First-principles data

R3m ZrCl2(0001) grown on P21/c Pb2O3(10-2) by r2SCAN+rVV10 => W_sep 0.24 J m-2, smallest cross-interface atomic separation 3.19 Å, interface dipole -0.19 eV
P-4m2 CdZnTe2(100) [zincblende (110)]/F-43m InSb(110) stack by r2SCAN+rVV10 with dielectric-dependent hybrid r2SCAN band edges (remark: not checked against measurements) => E_v(CdZnTe2) - E_v(InSb) -0.83 eV, E_c(CdZnTe2) - E_c(InSb) 0.91 eV